Simulation summary

formula, symmetry, case, theory, remark, result
"titanium-doped tetragonal-phase Hf₀.₅Zr₀.₅O₂ (P42/nmc), doping level 6.25% of cation sites", -, "epitaxial constraint: polar phase (001), biaxial strain -3%, orientation of lowest energy for this phase, 1 SQS, Hf₁₅Zr₁₅Ti₂O₆₄", LDA, not checked against measurements, calculated band-gap energy (counting any defect levels) 3.41 eV
dissociative attachment process e + CH₃OO → O⁻ + OCH₃ in the gas phase, -, parent molecule: methylperoxyl radical, r2SCAN-D4//ωB97X-D3(BJ), not checked against measurements, thermochemical threshold Eth(0 K) 1.18 eV
"amorphous SiO₂ after drying, with exposed, strained Si and a free OH coverage of 1.4 per nm²", -, "reaction Ru(tmm)(CO)3 → Ru(tmm)(CO)2* + CO (Ru(tmm)(CO)3 = tricarbonyl(trimethylenemethane)ruthenium), surface cell area 1.45 nm², p = 10 Pa", transition-state theory on r2SCAN+rVV10, this method missed its lab check on sticking probabilities; a lower path may exist; one patch of a glass that a learned potential made; the slab has a lower form; with estimated vibrations, "lg(A/s⁻¹) for the forward reaction of the adsorbed reactant, T = 250 °C 12.7; decadic logarithm of the rate coefficient in s⁻¹ for reaction out of the adsorbed state at 250 °C -4.7"
gas-phase ion-pair formation e⁻ + Hf(NEtMe)4 → Hf(NEtMe)3⁺ (rearranged) + NEtMe⁻ + e⁻, -, -, r2SCAN-D4//ωB97X-D3(BJ), not checked against measurements, thermochemical threshold Eth(0 K) 8.13 eV
CuAu-I GaAlAs₂, -, "P incorporated on the As sublattice (PAs), atomically ordered alloy", r²SCAN, -, Bader charge on P for defect charge state q = 0 -1.57 e
single Mo adatom on the Ru(0001) surface alloy with 25 at.% Ta in the outermost layer, -, -, RPBE, not checked against measurements; the added element's arrangement is assumed, lowest hopping diffusion barrier 1.356 eV
beta-Si3N4, P63/m, "vacancy of Si, charge -3, spin 1/2, about Cs symmetry, nucleus: Si with 4 N at 1.66 to 1.76 Å, 3.7 Å from the atom with the most spin, mean of 2 alike", DD-PBE0 on HSE06 geometries, -, N↑ − N↓ in the atom's Voronoi cell 0.008 electrons
Si(001)(2×1)-H, -, "band of the wag of SiH2 bonded to two Si (2 modes per cell) at the reacting site before the step H* + H* → H2(g) (with both atoms from the first of two neighbouring top atoms that aren't dimerised (SiH-H and SiH-H); each site atom also has an outer H), cell area 2.4 nm²", rev-vdW-DF2, not checked against measurements, infrared band strength per cell for out-of-plane polarisation 0.0 km/mol
H loss from SiH₂N(CH₃)₂* to give SiHN(CH₃)₂* and H* on the Si-terminated (210) facet of TiSi (axis convention b < c < a), -, -, rev-vdW-DF2, -, "d(Si–H) at the transition state for the bond being cleaved 1.80 angstrom; imaginary frequency of the transition state (magnitude, rigid slab) 349 1/cm; net QTAIM charge on the adsorbate in the transition state -0.54 e; ΔE_ZPE‡ for the forward reaction -0.08 eV"
third intermediate in the aqueous cleavage of the Hf-O bond of Hf(OH)3-OHf(OH)3 (a cluster model of HfO2) by HF2⁻, -, "no further explicit waters, etchant at 1 mol/L, a path on which the metal first binds the new group; at this point: with the bond whole and a new group other than water on the metal", ωB97M-V/SMD//B3LYP-D4, a structure keeps a stray imaginary mode, Wiberg index of the scissile Hf–O bond to the leaving group 0.48; intrinsic atomic orbital (IAO) charge on the Hf center 1.86 e; IAO charge on the leaving O -0.82 e
MoO(C₂H₄)F₃(ads) on Mo(110), -, -, rev-vdW-DF2, -, intramolecular Mo–C bond length of the adsorbed species 2.28 angstrom; carbon–carbon bond length in the adsorbate 1.50 angstrom; maximum Mo–F bond distance in the adsorbate 2.12 angstrom; intramolecular Mo–O bond length of the adsorbed species 2.08 angstrom
gas-phase reaction ReCp(CO)2(py) → ReCp(CO)(py) + CO, -, py: pyridine, PBE0-D3(BJ), -, "Re-L bond length in the reactant (L = leaving ligand, bound through C) 1.885 angstrom; total Mayer-Wiberg bond order to the leaving ligand 1.28; relaxed force constant of the bond that breaks 410 N/m; net Bader charge on the leaving group in the reactant -0.42 e; unrelaxed electronic dissociation energy 352 kJ/mol"
tetragonal tungsten silicide, "I4/mmm, #139", "Mg in solid solution, Δμi ≤ 0 and vacancy E_f ≥ 0 as the only bounds on the rich limits, no limits from other compounds", optB86b-vdW on r2SCAN geometries, the same calculation in r2SCAN missed its lab check; may not be converged with the cell's size; this route is in doubt, "Q (V_Si mechanism, equilibrium, W-rich, from the most stable site) 2.30 eV; Q (V_Si mechanism, equilibrium, Si-rich, from the most stable site) 2.76 eV"
monoclinic indium gallium zinc oxide, "P2/m, #10", "native Ga interstitial (Gaᵢ), Ga and Zn ordered in rows, charge +2, spin 1/2, about Cs symmetry, nucleus: Ga with 4 O at 1.86 to 1.93 Å and 1 In at 2.47 Å, part of the defect, 2.47 Å from the atom with the most spin", DD-PBE0 on HSE06 geometries, this charge is never the stable one; the isotropic part lacks core polarization, ⁶⁹Ga isotropic hyperfine coupling 1021 MHz; ⁶⁹Ga anisotropic hyperfine parameter b (A∥ = a + 2b) 41.9 MHz
perovskite SrTiO3 with 4 Ca for Sr in 8 formula units, -, "one quasi-random cell, (111) film at 0% biaxial strain, space group P1, pseudocubic axes a ≤ b ≤ c", r2SCAN+rVV10, "this method missed its lab check; the perovskite cell's tilts and polarity may come from its cation order; the cell is polar, so this may be a frozen ferroelectric's response; r2SCAN+rVV10 missed a lab check of how strain shifts anatase's soft mode; omits the quantum motion that keeps real SrTiO3 non-polar", soft-mode frequency ωs in the a direction 99 1/cm; soft-mode frequency ωs in the b direction 40 1/cm; soft TO mode frequency for E ∥ c 106 1/cm; soft-mode fraction of the ionic dielectric constant along a 0.44; relative contribution of the soft mode to the lattice dielectric constant along b 0.85; soft-mode share of the c-axis lattice permittivity 0.15
L12 Pt3Ag, Pm-3m, r2SCAN structure, HSE06 + Boltzmann transport with a constant relaxation time, the same calculation in r2SCAN missed its lab check on Hall coefficients for a constant mean free path, weak-field ordinary Hall coefficient at 295 K -1.70 ×10⁻¹⁰ m³/C
"O_i defect in amorphous In-Ga-Zn oxide, cation ratio In:Ga:Zn = 3:2:1", -, "at a site where it rests at charge 0 as a peroxide ion, with O bonded to Ga at 1.97 Å, Ga at 2.02 Å, Zn at 2.15 Å, and O bonded to In at 2.18 Å, Zn at 2.24 Å", r²SCAN, "a learned potential made the glass; not checked against measurements, and a related check on crystals missed; a single hole may be bound too weakly; one site in one model", E_CBM - E(0/-1) 0.32 eV; E_CBM - E(-1/-2) 0.57 eV; acceptor ionization energy (0/-1) 1.01 eV; E(-1/-2) - E_VBM 0.76 eV
TiI₄ adsorbed on an aluminum-terminated γ-TiAl(110) slab, -, -, RPBE//rev-vdW-DF2, "the same calculation in rev-vdW-DF2 missed its lab check; may include the slab's own magnetism; an adsorbed state has a lower form, perhaps behind a barrier", "E_ads (negative if bound) -0.17 eV; E_f [reference phases: Ti(s), HI(g), H₂(g)] -4.54 eV"
bare W(110), -, "reaction MoCl5 → MoCl5* (between the inhibitors) at a full inhibitor layer of C6H6 (bound by C6H6 → C6H5* + ½ H2; 2.7 per nm²), 1.48 nm² cell", rev-vdW-DF2//r2SCAN+rVV10, "not checked against measurements; the inhibitors move aside, over an unknown barrier", "final-state energy with products adsorbed, relative to reactants at infinite separation -1.60 eV"
outward hydrogen transport at the (100)-oriented copper surface, -, "1.7 H atoms/nm², from the lowest-energy site at a depth of 2.15–4.3 Å to the lowest-energy site within 2.15 Å below the surface", RPBE on rescaled rev-vdW-DF2 geometries, -, overall energy barrier without zero-point correction 0.38 eV
amorphous In-Ga-Zn oxide (In:Ga:Zn = 3:1:2), -, "Ga atom (neighbours O at 1.84, 1.85 and 1.89 Å; H at 1.55 Å; nearest metal Ga at 3.00 Å; 1.55 Å from the defect) at an O vacancy holding one H (charge -1; as H on metal; the missing O was bonded to 2 In and 1 Ga; nearest metals Ga at 1.8 Å, In at 2.2 Å, In at 2.4 Å, Ga at 3.4 Å and Zn at 3.5 Å)", LAK on r2SCAN geometries, "such values missed their lab check; a learned potential made the glass; it may ionize in a larger cell; metals trap two of the electrons, and in HSE06 such forms are almost never as stable as charge +1", ⁷¹Ga quadrupole coupling C_Q (eQV_zz/h) -22.7 MHz; EFG asymmetry parameter η 0.24
"TiN(111), with a full layer of O in the places of the next N, and H on one O in three", -, "reaction C5H13O3Si* + H* → C5H14O3Si at a full inhibitor layer of trimethoxy(propyl)silane (bound by Si(nPr)(OMe)3 + H* → SiC5H13O2* + CH4O; 1.8 per nm²), 1.62 nm² cell", RPBE//r2SCAN+rVV10, r2SCAN+rVV10 missed its lab check on layers' densities and losses, activation barrier 1.74 eV; reaction energy excluding product desorption 1.59 eV; ΔE_rxn to the separated products 0.79 eV; product desorption energy -0.80 eV
hydroxylated α-Al₂O₃ (0001) facet with bridge-bonded OH at a surface concentration of 15.3/nm², -, "C atom (in C3H9HfO3; bonded to 3 H and O; one of 3 alike) of the adsorbed product of the step O-H* + Hf(OMe)4 → O-Hf(OMe)3* + MeOH, coverage = 0.73/nm2", r2SCAN ΔSCF on r2SCAN+rVV10 geometries, "its lab check passed, but had no case like this; the product may have lower forms", "C 1s binding energy (referenced to the vacuum level of the adsorbate-free surface, calibrated to one measured line) 290.39 eV"
"NiAl (110) surface, bare before adsorption, with 1.1 × 10¹⁴ I atoms/cm² adsorbed", -, "removal of one surface atom as Ni(g), 0.92 nm² surface cell", RPBE//r2SCAN+rVV10, not checked against measurements; an upper bound, "removal energy at the easiest site found, with any ligands taken from the surface 4.93 eV"
amorphous In-Ga oxide (In:Ga = 1:1), -, "O atom (bonded to 1 In and 2 Ga at 1.81 to 2.16 Å), defect-free, quenched sample 3", r2SCAN with semicore states, such values missed their lab check; a learned potential made the glass, oxygen-17 quadrupolar coupling C_Q 4.22 MHz
Al(iPr-amd)Cl adsorbed on Al-terminated θ-CuAl2(001), -, "iPr-amd: N,N'-diisopropylacetamidinate", optB88-vdW//rev-vdW-DF2, the same calculation in rev-vdW-DF2 missed its lab check, "E_form (ref. Al(s), CH₄(g), NH₃(g), HCl(g), H₂(g)) 2.66 eV"
bixbyite diindium trioxide, "Ia3̄, #206", "Te incorporated on the O sublattice (TeO), in the q = +2 charge state", r²SCAN, -, "Bader charge on a single In atom at 3.3 Å from the defect centre, the higher of 2 distinct values there 1.93 e; q_Bader(O) averaged over 3 atoms 3.3 Å from the defect center -1.26 e; Bader charge on a single O atom at 3.4 Å from the defect centre -1.27 e; Bader charge on a single In atom at 3.5 Å from the defect centre 1.93 e; Bader charge on a single O atom at 3.6 Å from the defect centre -1.27 e; Bader charge on a single O atom at 3.9 Å from the defect centre -1.25 e"
gas-phase dissociative electron attachment e⁻ + ZrCl2(OEt) → ZrCl(OEt)⁻ + Cl, -, -, r2SCAN-D4//ωB97X-D3(BJ), not checked against measurements, thermochemical threshold Eth(0 K) 4.53 eV
interstitial H in a stack of amorphous Al2O3 between W(110) electrodes, -, "8.7 Å from the electrode's outer plane at interface 1, in the amorphous Al2O3, 8.8×10¹³ per cm²", r²SCAN, one site in one model; unstable Bader basins, change in the electrode's Bader electron count caused by the defect -0.43; Q_Bader(H) -0.80 e
SF₆ adsorbed at the bare (101̄0) facet of GaN, -, "undissociated, 1.01 molecules/nm²", HSE06-D3//r2SCAN+rVV10, "not checked against measurements; at best metastable, as a reacted form is lower in r2SCAN+rVV10", adsorption energy E_ads (negative = exothermic) -0.31 eV
a-In–Ga–Zn–O with cation ratio In:Ga:Zn = 1:4:1, -, "O atom (bonded to 2 In and 2 Ga; 3.79 Å from the defect) at interstitial H (charge -1; as a hydroxyl; nearest metals Ga at 2.4 Å, Ga at 2.5 Å, Ga at 2.9 Å, In at 3.1 Å and Ga at 3.3 Å)", LAK on r2SCAN geometries, "such values missed their lab check; a learned potential made the glass; metals trap two of the electrons, and in HSE06 such forms are almost never as stable as charge +1", oxygen-17 quadrupolar coupling C_Q -2.05 MHz
N dopant at the O site of amorphous In-Ga-O with cation ratio In:Ga = 1:5, -, "O position with first-shell Ga at 1.84, 1.84, 1.92 Å in the undefected host, EF at the CB minimum, (1/2)N₂ and (1/2)O₂ as energy references", HSE06, "a learned potential made the glass; not checked against measurements, and a related check on crystals missed; one site in one model; includes a lasting rearrangement of the glass", energy required to form the defect in charge state +1 5.17 eV